Simulation summary

compound  symmetry  case  method  result
half-Heusler TiPtGe  F-43m  lutetium-for-platinum substitution, sublattice concentration 1/8  r2SCAN+D3(BJ)-ATM  calculated gap between filled and empty levels 0.174 eV
KLi2Sb  Pmmn  -  PBEsol  volume 26.8 Å³ per atom